Calculated properties

ZrSnSe4 in Imm2, temperature: 600, bands: hse06, carriers: holes, doping: 19 by r²SCAN's bands fitted to HSE06's (with spin-orbit coupling) → HSE06+SOC band gap of the bands used 1.23 eV
ZnAg₃Sm₄ in #123 by r²SCAN → E_f -0.32 eV atom⁻¹
COS in R3m by HSE06+D3 → calculated electronic band gap 6.05 eV
CuCaSF in #129 by r²SCAN → magnetic moment per atom 0.00 Bohr magnetons per atom
ordered Bi₂Te₁.₅Se₁.₅ in #160 by strained cells' levels (r²SCAN, without spin-orbit coupling) → hole deformation potential Ξ_h 4.2 eV
Nd6IrO12 in R-3 by r²SCAN (remark: 4f levels left out) → calculated E_g^dir 1.10 eV
Cd₂Dy in #191 by r²SCAN → volume per atom 24.0 Å3/atom
InHf₂N in #194 by r²SCAN → volume per atom 16.7 Å3/atom
hexagonal tungsten carbide by r²SCAN, from the Fermi surface → ⟨ω_p⟩ 3.16 eV
cubic Laves phase Pd₂Ca, (331) surface plane by r²SCAN → specific surface energy 1.24 J/m²
VFe3Al2 in P-3m1, (11-22) surface by r²SCAN → work function φ 4.16 eV
Ag2FeGeSe4 in Pmn21 by r²SCAN → largest atomic magnetic moment 3.30 Bohr magnetons, volume magnetization μ_0M 0.00 T, energy of the lowest non-ferromagnetic order relative to the ferromagnetic state -10 meV per magnetic atom